With r2SCAN, we obtain for the Cl_O defect in a-In-Ga-Zn-O with a cation ratio of In:Ga:Zn = 1:1:4 (charge +1, as a chloride ion, with Cl bonded to Zn at 2.29 Å, In at 2.59 Å, Zn at 2.73 Å) (remark: a learned potential made the glass) a highest harmonic LVM wavenumber of the defect in a rigid host of 261 1/cm and a Bader charge of that Cl of -0.65 e. Calculations on chlorine interstitial defect in a-In-Ga-O, In/Ga = 1/5 (charge -1, as a chloride ion, with Cl bonded to Ga at 2.33 Å, Ga at 2.67 Å) with r2SCAN (remark: a learned potential made the glass) yield a highest harmonic LVM wavenumber of the defect in a rigid host of 287 1/cm and a Bader charge of that Cl of -0.70 e. Calculations on interstitial F in amorphous InGaZnO4 (cooled at 270 K/ps) (charge -1, as a fluoride ion, with F bonded to Ga at 1.97 Å, Ga at 2.03 Å) with r2SCAN (remark: a learned potential made the glass) yield a highest harmonic LVM wavenumber of the defect in a rigid host of 419 1/cm and a Bader charge of that F of -0.81 e. With r2SCAN, we obtain for interstitial Cl in a non-crystalline In-Ga-Zn mixed oxide (In:Ga:Zn = 5:1:3 by moles of metal) (charge -1, as a chloride ion, with Cl bonded to In at 2.38 Å, Zn at 2.50 Å, Ga at 2.67 Å) (remark: a learned potential made the glass) a highest harmonic LVM wavenumber of the defect in a rigid host of 356 1/cm and a Bader charge of that Cl of -0.66 e. With r2SCAN, we obtain for the F_O defect in a-In-Ga-Zn-O with a cation ratio of In:Ga:Zn = 3:1:1 (charge -1, as a fluoride ion, with two electrons trapped near it, with F bonded to In at 2.21 Å, In at 2.27 Å, In at 2.40 Å) (remark: a learned potential made the glass; in a larger cell the conduction band may take its electrons) a highest harmonic LVM wavenumber of the defect in a rigid host of 324 1/cm and a Bader charge of that F of -0.82 e. With r2SCAN, we obtain for interstitial F in amorphous In-Ga-Zn oxide (In:Ga:Zn = 3:2:1) (charge -1, as a fluoride ion, with F bonded to Zn at 2.07 Å, Ga at 2.16 Å, In at 2.33 Å) (remark: a learned potential made the glass) a highest harmonic LVM wavenumber of the defect in a rigid host of 361 1/cm and a Bader charge of that F of -0.81 e. With r2SCAN, we obtain for the N-for-O substitution in amorphous In-Ga oxide with 1 In to every 1 Ga (charge -1, as a nitride ion, with N bonded to Ga at 1.84 Å, In at 2.07 Å, In at 2.12 Å) (remark: a learned potential made the glass) a highest harmonic LVM wavenumber of the defect in a rigid host of 709 1/cm and a Bader charge of that N of -1.50 e. With r2SCAN, we obtain for Cl on O's site in amorphous In-Ga-Zn oxide (In:Ga:Zn = 1:1:2) (charge -1, as a chloride ion, with two electrons trapped near it, with Cl bonded to Zn at 2.24 Å, Zn at 2.36 Å, In at 2.64 Å) (remark: a learned potential made the glass) a highest harmonic LVM wavenumber of the defect in a rigid host of 313 1/cm and a Bader charge of that Cl of -0.67 e. Calculations on interstitial Cl in amorphous In-Ga-Zn oxide (In:Ga:Zn = 2:1:1) (charge -1, as a chloride ion, with Cl bonded to Zn at 2.31 Å, In at 2.71 Å, In at 2.88 Å, In at 2.98 Å) with r2SCAN (remark: a learned potential made the glass) yield a highest harmonic LVM wavenumber of the defect in a rigid host of 252 1/cm and a Bader charge of that Cl of -0.68 e. With r2SCAN, we obtain for a single water molecule incorporated molecularly or as two hydroxyl groups in amorphous indium gallium zinc oxide (In:Ga:Zn = 1:3:2) (charge 0, as two hydroxyls, with O bonded to Ga at 1.94 Å, In at 2.32 Å, and O bonded to Ga at 1.89 Å, In at 2.17 Å) (remark: a learned potential made the glass) a highest harmonic LVM wavenumber of the defect in a rigid host of 3518 1/cm and a mean q_Bader of that O of -1.29 e. Calculations on the F_O defect in a-In-Ga-Zn-O with a cation ratio of In:Ga:Zn = 4:1:1 (charge -1, as a fluoride ion, with two electrons trapped near it, with F bonded to In at 2.18 Å, In at 2.19 Å, In at 2.23 Å) with r2SCAN (remark: a learned potential made the glass; in a larger cell the conduction band may take its electrons) yield a highest harmonic LVM wavenumber of the defect in a rigid host of 357 1/cm and a Bader charge of that F of -0.79 e. With r2SCAN, we obtain for fluorine incorporated in place of oxygen in the amorphous Ga₂O₃ network (charge state +1, fluoride ion, F–Ga bond lengths 1.94, 1.97 and 2.22 Å) (remark: a learned potential made the glass) a highest harmonic LVM wavenumber of the defect in a rigid host of 446 1/cm and a Bader charge of that F of -0.79 e. With r2SCAN, we obtain for F on O's site in amorphous In-Ga-Zn oxide (In:Ga:Zn = 1:2:1) (charge +1, as a fluoride ion, with F bonded to Ga at 1.88 Å, Ga at 2.24 Å) (remark: a learned potential made the glass) a highest harmonic LVM wavenumber of the defect in a rigid host of 433 1/cm and a Bader charge of that F of -0.79 e. With r2SCAN, we obtain for the Cl-for-O substitution in amorphous In-Ga oxide with 1 In to every 2 Ga (charge +1, as a chloride ion, with Cl bonded to Ga at 2.30 Å, Ga at 2.64 Å) (remark: a learned potential made the glass) a highest harmonic LVM wavenumber of the defect in a rigid host of 292 1/cm and a Bader charge of that Cl of -0.63 e. With r2SCAN, we obtain for the F-for-O substitution in amorphous Ga-Zn oxide with 5 Ga to every 1 Zn (charge +1, as a fluoride ion, with F bonded to Ga at 2.10 Å, Zn at 2.11 Å, Ga at 2.13 Å, Zn at 2.41 Å) (remark: a learned potential made the glass) a highest harmonic LVM wavenumber of the defect in a rigid host of 389 1/cm and a Bader charge of that F of -0.81 e. With r2SCAN, we obtain for the F-for-O substitution in amorphous In-Zn oxide with 1 In to every 5 Zn (Q = +1, fluoride ion, CN = 3, r(Zn–F) = 2.13 Å, r(In–F) = 2.36/2.39 Å) (remark: a learned potential made the glass) a highest harmonic LVM wavenumber of the defect in a rigid host of 267 1/cm and a Bader charge of that F of -0.82 e. With r2SCAN, we obtain for nitrogen incorporated in place of oxygen in the amorphous In₂O₃ network (charge -1, as a nitride ion, with N bonded to In at 2.10 Å, In at 2.10 Å, In at 2.13 Å, In at 2.32 Å) (remark: a learned potential made the glass) a highest harmonic LVM wavenumber of the defect in a rigid host of 612 1/cm and a Bader charge of that N of -1.47 e. Calculations on interstitial F in a non-crystalline In-Ga-Zn mixed oxide (In:Ga:Zn = 10:1:1 by moles of metal) (charge state -1, F⁻ ion bound to In (2.26 Å) and In (2.31 Å)) with r2SCAN (remark: a learned potential made the glass) yield a highest harmonic LVM wavenumber of the defect in a rigid host of 270 1/cm and a Bader charge of that F of -0.82 e. Calculations on one added water molecule (whole or as two hydroxyls) in amorphous In-Zn oxide (In:Zn = 5:1) (charge 0, as two hydroxyls, with O bonded to Zn at 2.01 Å, Zn at 2.06 Å, In at 2.16 Å, and O bonded to In at 2.25 Å, In at 2.27 Å, In at 2.28 Å) with r2SCAN (remark: a learned potential made the glass) yield a highest harmonic LVM wavenumber of the defect in a rigid host of 3461 1/cm and a mean q_Bader of that O of -1.31 e.